First-principles data

| compound | symmetry | case | functional | remark | result |
|---|---|---|---|---|---|
| GeSe in the amorphous state | - | reaction Ge-Ge + HF → Ge-F + H-Ge of one molecule with one Ge-Ge bond, one 2.59 Å bond screened for low saddle-point energy, nearest neighbours 2 Se plus 1 Ge for the attacked Ge and 3 Se plus 1 Ge for the leaving Ge, whose remaining bonds lie 107°, 116° and 122° from this one | PBE0-D3(BJ) on r²SCAN+rVV10 geometries | the same calculation in r2SCAN+rVV10 missed its lab check on reaction energies; a learned potential made the glass | reaction energy (from the free gas and the empty glass, negative if favourable) -0.06 eV |
| OH-terminated α-cristobalite SiO$_2$(101) with 4.9 OH nm⁻² as single silanols | - | reaction O-GaMe2* + glycol → O-GaMe(OCH2CH2OH)* + CH4 (co-reactant's ligand exchange; following O-H* + GaMe3 → O-GaMe2* + CH4; the grafted Ga is bonded to one O and one OH of the surface), 1.63 nm² supercell | HSE06-D3(BJ)//r²SCAN+rVV10 | - | theoretical gap of the thin slab with its surface states (before the step) 6.05 eV; highest occupied level of the slab (before the step, relative to vacuum) -7.37 eV; lowest unoccupied level of the slab (before the step, relative to vacuum) -1.32 eV; theoretical gap of the thin slab with its surface states (at the transition state) 6.64 eV; theoretical gap of the thin slab with its surface states (after the step, with any gaseous product gone) 6.31 eV; highest occupied level of the slab (after the step, with any gaseous product gone, relative to vacuum) -7.50 eV |
| zircon-type HfO$_4$Si | - | aluminum–fluorine complex ($\mathrm{Al_{Si}}$–$\mathrm{F_{O}}$), energetically preferred configuration in each charge state | r²SCAN | not checked against measurements | relaxation volume (charge 0) 4.2 Å³; slope of the formation energy with tensile biaxial strain in the (001) plane (charge 0) -31 meV/%; slope of the formation energy with tensile strain under uniaxial stress along [100] (charge 0, minimum over orientations) -42 meV/%; slope of the formation energy with tensile strain under uniaxial stress along [100] (charge 0, maximum over orientations) 13 meV/% |
| β-Ga$_2$O$_3$ | - | beryllium–lithium complex ($\mathrm{Be_{Ga}}$–$\mathrm{Li_{i}}$), charge +1, spin 1/2, on the Ga site with 4 O at a mean 1.84 Å, about Cs symmetry, nucleus: Li with 4 O at 1.78 to 1.97 Å, 1 Be at 2.34 Å and 1 Ga at 2.36 Å, part of the defect, 1.97 Å from the atom with the most spin | PBEsol on HSE06 geometries | - | isotropic ⁷Li hyperfine coupling a -1.00 MHz; axial ⁷Li hyperfine coupling b (A∥ = a + 2b) 1.97 MHz; quadrupole coupling eQVzz/h of ⁷Li -0.15 MHz; net spin on the atom (in its Voronoi cell) -0.001 electrons |
| Ni2Al3 | P-3m1 | free-standing 0.46 nm diameter [2-1-10] nanowire, 5 atoms per repeat, as Al3Ni2, 300 K, current along the wire | r²SCAN | not checked against measurements | ballistic conductance 3.00 G₀; ballistic conductance per cross-sectional area 1.38 ×10¹⁵ S/m²; ratio to the bulk's ballistic conductance per area 2.42; ratio to the bulk's conductivity (at the same constant relaxation time) 2.74 |
| unsupported (110) slab of rutile TiO$_2$ (space group P42/mnm) containing 6 cation layers | - | bare 2×1 supercell of 38 Å² with 1 La substituting for Ti and 1 interstitial H, dopants in cation layer 2 from the surface | LDA on r²SCAN+rVV10 geometries | the same calculation in r2SCAN+rVV10 missed its lab check | segregation energy from the film's middle (negative if favorable) -0.764 eV per La |
| Ir(C2H4)2Cp adsorbed on Ir(111) precovered with 5.6 NH per nm² | - | 1.61 nm² cell | rev-vdW-DF2 | this method missed its lab check on clean surfaces; the search may have missed a lower arrangement of the layer; it binds differently on the clean surface | change in adsorption energy from the clean surface (positive if weaker) 0.16 eV |
| Si–O bond cleavage in Si(OSiH$_3$)$_3$-OSiH$_3$ (SiO$_2$ cluster model) by HF with HCl in aqueous solution | - | explicit solvation by 3 extra waters, 1 molar etchant in preassociated form, associative channel | r²SCAN-D4/SMD//B3LYP-D4 | this method missed its lab check | Gibbs energy barrier at 25 °C (largest rise from the reactants or any minimum reached first) 67.7 kJ/mol; log10 of the Eyring rate per bond in s⁻¹ (25 °C, 1 mol/L of preassociated etchant) 0.9 |
| amorphous In-Ga-Zn oxide (In:Ga:Zn = 2:1:2) | - | O atom (bonded to 2 In and 1 Zn; 2.61 Å from the defect) at interstitial H (charge -1; as H on metal; nearest metals Zn at 1.6 Å, In at 2.1 Å, In at 2.6 Å, In at 3.0 Å and In at 3.4 Å) | r²SCAN | not checked against measurements; a learned potential made the glass; usually not the lowest form at this charge; without the cell's charged background, about 0.2 eV higher per unit of positive charge; with the core hole its sign may differ | initial-state O 1s binding-energy shift (relative to its element's mean in the defect-free film) -0.57 eV; initial-state O 1s binding-energy shift (relative to the same atom without the defect) -0.22 eV |
| AuAl2 | Fm-3m | free-standing 1.73 nm thick (111) film, 15 atomic layers, both faces Al-terminated and cut 0.87 Å above the next Au layer | PBEsol on rescaled r²SCAN geometries | not checked against measurements | excess energy over the bulk crystal (0 K) 0.157 eV/atom; excess energy per nominal surface area (0 K) 1.21 J/m² |
| InAs (F-43m) at 6.25% Sn occupancy of the As site (1.1×10²¹ Sn atoms per cm³) | - | without spin-orbit coupling, r2SCAN+rVV10 cell size and shape kept as before doping, periodically spaced neutral dopants | HSE06 on r²SCAN geometries | not checked against measurements | shift on doping of the lowest level into which the valence band edge splits -0.617 eV; spectral weight of the lowest level into which the valence band edge splits 17 %; shift on doping of the second-lowest level into which the valence band edge splits 0.318 eV; spectral weight of the second-lowest level into which the valence band edge splits 81 % |
| amorphous indium gallium zinc oxide (In:Ga:Zn = 5:1:3 in atomic ratio) with interstitial hydrogen | - | E$_F$ at CBM, ½H$_2$ as reference state, 168-atom structure no. 5 | HSE | a learned potential made the glass; the activation energy is too high, to judge by measurements | lowest formation energy plus long-range migration barrier (charge +1) -0.05 eV |
| wurtzite AlN | - | germanium–vacancy complex ($\mathrm{Ge_{Al}}$–$\mathrm{Vac_{N}}$), charge -1, spin 1/2, about Cs symmetry, nucleus: Al with 4 N at 1.89 to 1.90 Å, 3.27 Å from the atom with the most spin, mean of 2 alike | HSE | this charge is never the stable one | net spin on the atom (in its Voronoi cell) 0.006 electrons; net s spin on the atom (in its PAW sphere) 0.002 electrons; net p spin on the atom (in its PAW sphere) 0.003 electrons |
| clean Mo(110) surface | - | band of the symmetric Mo-Si stretch of SiH bonded to three Mo (one mode per cell) at the reacting site before the step SiH3* → SiH2* + H* (earlier: SiH4 dissociates at its bond to H), cell area 1.1 nm² | r²SCAN+rVV10 | - | mean length of the stretching bonds 2.536 Å; Cartesian force constant between the bond's two atoms (along the bond) 5.2 eV/Å² |
| HfO$_2$ | Pca2$_1$ | tantalum–zirconium complex ($\mathrm{Ta_{Hf}}$–$\mathrm{Zr_{Hf}}$), charge -1, spin 1, about C1 symmetry, nucleus: Hf with 7 O at 2.05 to 2.22 Å, 3.46 Å from the atom with the most spin | PBEsol on HSE06 geometries | the electron may be partly the host's own | net spin on the atom (in its Voronoi cell) 0.021 electrons |
| a free-standing (111) film of 6 cation layers cut from monoclinic (P21/c) ZrO2 | - | bare, doped with 1 Si for Zr per 49 Å² cell, dopants in the outermost cation layer | r²SCAN on r²SCAN+rVV10 geometries | not checked against measurements | solution energy (taking up α-cristobalite and giving off monoclinic ZrO2) 0.513 eV per Si; change on doping in the vacuum-level step (face near the dopants minus far face) 0.33 eV |
| polar orthorhombic (Pca21) ZrO$_2$ | - | (101)-oriented film under +3% epitaxial (biaxial) strain, coherent polarization switching through the tetragonal phase | GGA-PBEsol | the same calculation in r2SCAN+rVV10 missed its lab check; the tetragonal structure is distorted; real films switch at far lower fields | intrinsic coercive field from the path's steepest slope (forward) 6.0 MV/cm; intrinsic coercive field from the path's steepest slope (backward) 8.4 MV/cm |
| 4H-SiC(0001) that is otherwise covered with H | - | reaction H(g) + Cl* → HCl(g) (abstraction by a radical) at a surface Si atom, H bonded to a neighbouring Si, A = 0.98 nm² per cell | rev-vdW-DF2//r²SCAN+rVV10 | not checked against measurements | adsorption energy before reaction (negative if bound) -0.03 eV; reaction energy (from the separated reactants to the separated products) 0.10 eV; reaction energy (from the separated reactants to the adsorbed products, before desorption) -0.04 eV; desorption energy of the gaseous product 0.14 eV |
| diffusion of the pair of substitutional S and a vacancy on Rh sites along the Σ5 (310)[001] symmetric tilt grain boundary in CsCl-type RhAl | - | - | GGA-PBEsol | not checked against measurements; a path might leave an antisite behind | migration barrier (along [1-30]) 4.89 eV; migration barrier in the easiest direction minus the bulk's -1.47 eV; migration barrier in the easiest direction minus the bulk's, plus the segregation energy -3.85 eV |
| elementary step RuCl₂(CO)₃* + Si* ⟶ RuCl(CO)₃* + SiCl* on Si-precovered Ru(0001) at 12.6 Si per nm² | - | slab area 1.59 × 10⁻¹⁴ cm² per cell | r²SCAN+rVV10//rev-vdW-DF2 | the same calculation in rev-vdW-DF2 missed its lab check on clean surfaces' barriers; the layer has a lower arrangement that the search missed; the barrier may be far too high, as the path may not begin at the reactant's lowest pose; the search may have missed a lower arrangement of the layer; the clean surface's cell may differ in width; the clean surface's value is doubtful | energy of the transition state less that on the clean surface, both relative to the gas 2.69 eV |
| antipolar Pbca-HfO$_2$ with 9.38% of the host cations replaced by yttrium and 9.38% by vanadium | - | 0 GPa, Hf$_{26}$Y$_3$V$_3$O$_{64}$ quasirandom supercell, single configuration | GGA-PBEsol | not checked against measurements | energy relative to the polar Pca21 phase 9.6 meV per formula unit |
| wurtzite GaN | P6$_3$mc | arsenic–manganese complex ($\mathrm{As_{N}}$–$\mathrm{Mn_{Ga}}$), charge +2, spin 1, about C3v symmetry, nucleus: Ga with 4 N at 1.93 to 2.03 Å, 3.26 Å from the atom with the most spin, mean of 6 alike | PBEsol on HSE06 geometries | - | quadrupole coupling eQVzz/h of ⁶⁹Ga 25.3 MHz; net spin on the atom (in its Voronoi cell) 0.006 electrons |
| β-Si$_3$N$_4$(0001) with surface densities of 6.0 NH$_2$/nm² and 6.0 NH/nm² | - | etch step (*N)2(*NH)Si(NH2) + HF(g) + H2O(g) → (*N)(*NH)SiF(NH2) + *NH + H2O(g) (HF breaking the Si-N back bond (to *N), with H2O as the proton's relay), 1.50 nm² surface cell | transition-state theory on HSE06-D3(BJ)//r²SCAN+rVV10 | r2SCAN+rVV10 missed its lab check on barriers | log10 of the rate constant of crossing the barrier in s⁻¹ (from the adsorbed state, 25 °C) -28.8; log10 of the rate constant of crossing the barrier in s⁻¹ (from the adsorbed state, 250 °C) -11.0; log10 of the rate constant of crossing the barrier in s⁻¹ (from the adsorbed state, 600 °C) -1.5 |
| substitutional Ta at the Al site 4.2 Å below the Al/Ru-terminated RuAl(110) surface | - | - | r²SCAN+rVV10 on rescaled rev-vdW-DF2 geometries | the same calculation in rev-vdW-DF2 missed its lab check on pure metals; the slab may have a lower magnetic state | substitution energy (Ta taken from solid Ta, Al returned to solid Al) -0.52 eV |
| interstitial Re in amorphous Ta$_{39}$Al$_{14}$N$_{47}$ | - | relaxed from the largest voids, site-averaged | r²SCAN | not checked against measurements; a learned potential made the glass | solution energy (against bulk Re) 2.44 eV |
| Si | Fd$\bar{3}$m | substitutional S on the Si site at a perfect screw dislocation, Burgers vector 1/2⟨110⟩, line along ⟨110⟩, core structure: glide set, reconstructed with a double period, one defect per 15.4 Å of line | HSE06 on r²SCAN geometries | the same calculation in r2SCAN missed its lab check; the clean core has a lower form, which was corrected for | binding energy to the dislocation (positive if they attract, Fermi level at mid-gap, charge 0 at the core and +1 in the bulk) 1.38 eV; binding energy to the dislocation (positive if they attract, charge +1) 1.30 eV; binding energy to the dislocation (positive if they attract, charge 0) 1.73 eV |
| amorphous In-Ga-Zn oxide (In:Ga:Zn = 1:4:1) | - | Ga atom (bonded to 4 O; 1.93 Å from the defect) at an O vacancy (charge +2; the missing O was bonded to 1 In, 2 Ga and 1 Zn; nearest metals Ga at 1.9 Å, Zn at 2.2 Å, In at 2.3 Å, Ga at 2.4 Å and Ga at 3.5 Å) | HSE06 on r²SCAN geometries | such values missed their lab check; a learned potential made the glass; includes a lasting rearrangement of the glass | quadrupole coupling C_Q of ⁷¹Ga -17.1 MHz |
| H-covered Si$_{0.5}$Ge$_{0.5}$(100) surface (2×1, 1 H on each dimer atom) | - | etch step (*Ge)2(*SiH)Ge• + SF4(g) → (*Ge)2(*SiH)GeF + SF3(g) (the dangling bond taking F from SF4), 1.22 nm² surface cell | HSE06-D3(BJ)//r²SCAN+rVV10 with a ωB97M-V cluster correction | not checked against measurements; a structure isn't fully relaxed; one random arrangement of the alloy | reaction energy (from the separated reactants to the separated products) -0.69 eV |
| bare GaP(110) | - | etch step *PH2 + *PH → *P + PH3(g) (PH3 forming from PH2 and a neighbouring PH; once the site has reacted with 3 HCl), 1.25 nm² cell | transition-state theory on RPBE//r²SCAN+rVV10 | not checked against measurements; the initial surface may have a lower form | log10 of the rate constant of crossing the barrier in s⁻¹ (25 °C) -12.1; log10 of the rate constant of crossing the barrier in s⁻¹ (250 °C) -0.9; log10 of the rate constant of crossing the barrier in s⁻¹ (600 °C) 5.2 |
| ordered Hf$_{0.5}$Zr$_{0.5}$O$_2$ | Pc | hafnium-site silicon, polar orthorhombic phase, Hf and Zr in alternate (001) planes, charge -1, C1 symmetry, local vibrational mode: the only one, mainly a stretch of O-Si | r²SCAN | - | share of the mode's kinetic energy (on an O 1.67 Å from the defect's Si) 0.62; share of the mode's kinetic energy (on the defect's Si) 0.20 |
| InF$_3$(01$\bar{1}$2) facet | - | ligand transfer F* + Al(C2H5)3 → C2H5* + AlF(C2H5)2, which hands C2H5 to a top In atom (originally bonded to 6 F), 1.17 nm² surface cell | ωB97M-V//r²SCAN+rVV10 | r2SCAN+rVV10 missed its lab check on barriers; a lower path may exist; the saddle may be that of another motion | activation barrier (from the adsorbed state) 0.52 eV; transition-state energy (relative to the separated reactants) -1.73 eV; reverse barrier (from the adsorbed products) 0.48 eV |
| precursor complex in the gas-phase ligand metathesis of HfF$_4$ with SiCl(CH$_3$)$_3$ giving HfClF$_3$ and SiF(CH$_3$)$_3$ | - | spin singlet | r²SCAN-D4//ωB97X-D3(BJ) | not checked against measurements | enthalpy at 298 K relative to the separated reactants -42.0 kJ/mol |